Computed values

r2SCAN meta-GGA predicts that v_Mo⁰ (site 3 of 3) in Mo₃VS₅Se₃ (P3m1) (36-atom supercell, referenced to the pure elements) (remark: doubtful: it includes the strain energy of another functional's geometry) has a defect formation energy of 5.95 eV.
DFT-LDA gives V_Ni⁰ (site 1 of 3) in cobalt nickel germanide (CoNi₃Ge₄) (Pm) (32-atom supercell, referenced to the pure elements) (remark: doubtful: it includes the strain energy of another functional's geometry) a defect formation energy of 1.37 eV.